NaAs [P212121] | r²SCAN | formation energy: -0.51 eV per atom; vs experiment: formation enthalpy = -96.2 kJ/mol (single crystal, 298.15 K)
monoclinic Ca4BiBr5 [C2/m] | HSE06 | calculated min. direct gap: 1.99 eV | D_calc: 3.66 g/cm³ | energy relative to competing phases: 27 meV per atom
trigonal Ca3Al4Si6 [P-3m1] | r²SCAN | B_0: 65 GPa
monoclinic LaWBO6 [P21] | r²SCAN | formation energy: -2.91 eV per atom
brownmillerite Sr2In2O5 [Ima2], (110) surface | PBEsol | surface formation energy: 1.15 J m-2
B3 BeS | full matrix elements in PBEsol, on HSE06's bands | hole mobility calculated with full matrix elements: 140 cm²/Vs
tetragonal AuAlSe2 [I-42d] | r²SCAN+rVV10 | formation energy: -0.53 eV per atom
tetragonal RbLa2Ti2TaO10 [P4mm] | r²SCAN | B_0: 98 GPa
monoclinic BaCa5O6 [C2/m] | HSE06 | calculated min. direct gap: 4.84 eV
rhombohedral Fe4Co8GaSi3 [R-3m], (11-20)-oriented surface | r²SCAN | E_vac − E_F: 4.79 eV
tetragonal Mg3Ag2 [I4/mmm] | r²SCAN | calculated VBM–CBM gap: 0.00 eV
rhombohedral LaGaTe2 [R-3m] | r²SCANh | calculated VBM–CBM gap: 1.12 eV
triclinic Zn2Cr5(PO4)6 [P-1] | r²SCAN+U | largest atomic magnetic moment: 3.12 μ_B | magnetization: 0.00 T | ferromagnetic stabilization energy relative to the lowest competing magnetic order: -8 meV per magnetic atom
tetragonal Zr3Te2 [I4/mmm] | Eliashberg theory (on r²SCAN's linear response, with PBEsol's spin-orbit correction) | electronic heat capacity coefficient calculated with r2SCAN, after any correction for spin-orbit interaction: 5.82 mJ/(mol K²) | superconducting transition temperature from anisotropic Eliashberg theory in r2SCAN, including any correction for spin-orbit coupling: 0.3 K | electron-phonon mass enhancement parameter λ at the r2SCAN level, after any spin-orbit coupling correction: 0.33 | T_c from the isotropic Eliashberg equations using r2SCAN with any SOC correction applied: 0.0 K | twice the first moment of the Eliashberg function α²F(ω): 68.5 meV² | logarithmic average phonon frequency ω_log in r2SCAN, including any spin-orbit correction: 12.1 meV
K2VTe3O12 [R-3m], (10-11) surface | r²SCAN | ionization potential: 4.56 eV
tetragonal Fe3Co [P4/mmm] | r²SCAN | ⟨ε_2^inter⟩ (λ = 800–2500 nm): 24.6 | average C_abs/V of a small sphere in water (λ = 700–1350 nm): 5.8 μm² per μm³ | average C_abs/V of a small sphere in water (λ = 400–700 nm): 13.8 μm² per μm³